Computed values

## Ga3MgBa (space group I-4m2)
HISS results
lowest Γ-point phonon frequency excluding acoustic modes (imaginary reported as negative): 85.46 1/cm

## Bi2SrS6 (space group P-31m), +1% uniaxial strain along [1-100]
SevenNet-l3i5 (machine-learned potential) results
lowest Γ-point phonon frequency excluding acoustic modes (imaginary reported as negative): 49.92 1/cm